Simulation summary

| Compound | Symmetry | Method | Result |
|---|---|---|---|
| HfFe4Rh | F-43m, no. 216 | r2SCAN | principal EFG component Vzz at the Hf site 0.00 ×10²¹ V/m²; principal EFG component Vzz at the Fe site -6.15 ×10²¹ V/m²; electric field gradient asymmetry η at the iron nucleus 0.00; principal EFG component Vzz at the Rh site 0.00 ×10²¹ V/m² |
| MnVO4 | Cm, no. 8 | r²SCAN+U | maximum spin moment within an atomic sphere 3.37 Bohr magnetons; ΔE (lowest non-altermagnetic order minus lowest altermagnetic order) -49 meV per magnetic atom |
| NiCu | Pmmn | r2SCAN | Ni 3d orbital occupancy per atom 8.9; band center ε_3d − EF of occupied Ni states -1.93 eV; Cu 3d orbital occupancy per atom 9.8; band center ε_3d − EF of occupied Cu states -3.02 eV |
| C7H6K3N3O4PbS3 | P21/m, no. 11 | r²SCAN+rVV10 | principal EFG component Vzz at the Pb site -16.5 ×10²¹ V/m²; electric field gradient asymmetry η at the lead nucleus 0.60 |
| Cu3MnO6 | Cmmm, no. 65 | r²SCAN+U | logarithmic derivative of the magnetic moment with respect to volume 0.19; bulk modulus 181 GPa |
| Al19CrO30 | P1, no. 1 | r²SCAN+U | m*_DOS (electrons) 8.6 m₀; conduction-band effective DOS at 300 K 6.3e+20 per cm³; energy of the next same-spin conduction band above the lowest conduction band 0.03 eV; ΔE from CBM to opposite-spin CBM 0.47 eV; hole effective mass mh* 18 m₀; m*_DOS,h 5.8 m₀ |
| Ba2YAg3Bi4 | P-4m2, no. 115 | r²SCAN+rVV10 | B0 46 GPa |
| Y2Cu4GaSi3 | P-4m2, no. 115 | r2SCAN | enthalpy of formation -0.58 eV atom⁻¹ |
| nickel(II) telluride | R3m, no. 160 | r2SCAN | bulk resistivity times mean free path along the axis where the product is largest 26.8 ×10⁻¹⁶ Ω m² |
| KLi3Np2S6 | C2/m, no. 12 | r2SCAN | mean net atomic charge of K from Bader analysis 0.81 e; mean net atomic charge of Li from Bader analysis 0.90 e; mean net atomic charge of Np from Bader analysis 2.03 e; mean net atomic charge of S from Bader analysis -1.26 e |
| PrPt3B | P4mm, no. 99 | r2SCAN | bulk resistivity times mean free path along the axis where the product is largest 31.5 ×10⁻¹⁶ Ω m² |
| SrGaSi | Pmmm, no. 47 | r2SCAN | partial DOS of Sr 4d states at EF per eV and Sr atom 0.49; partial DOS of Ga 4s states at EF per eV and Ga atom 0.025; partial DOS of Ga 4p states at EF per eV and Ga atom 0.21; partial DOS of Si 3p states at EF per eV and Si atom 0.18 |